compound  space group  case  functional  remark  electron effective mass m* [mₑ]  experiment
C2H6N10O2  P-1  -  LDA  doubtful  3.10  -
GaPd2Ti2Sb  Ama2  at 10 GPa  PBEsol  doubtful  0.99  -
alpha-AgGaO2  R-3m  +1.6% uniaxial strain along [0001], other dimensions held  LDA  -  0.34  -
PbAg2GeO4  I222  at 16 GPa  PBEsol  -  0.71  -
ZnCd2Ge2O7  P-42_1m  -  PBEsol  -  0.23  -
ordered Hf0.5Zr0.5O2  Cmmm  +0.75% shear strain between [100] and [001]  r2SCAN  doubtful  0.88  -
Sn3Hf2S4Se6  P3m1  -0.75% biaxial strain in the (0001) plane  r²SCAN+rVV10  -  0.49  -
wurtzite CdSe  P63mc  +2.4% uniaxial strain along [1-100], other dimensions held  HSE06  -  0.11  unstrained CdSe (wurtzite, P63mc): electron mass = 0.13 m_e (300 K)